DFT results

Task: estimate the rev-vdW-DF2 result for Zr substituting for one Nb atom at a depth of 0.7 Å in Si-terminated NbSi$_2$(10-12).
Answer: height of Zr relative to the top atomic plane of the clean surface -0.53 Å, Zr offset from the lattice site 0.22 Å, distance between Zr and the closest Si atom 2.66 Å, distance between Zr and the closest Nb atom 3.26 Å, partial charge on Zr from Bader analysis 1.25 e and maximal displacement magnitude among host atoms 0.17 Å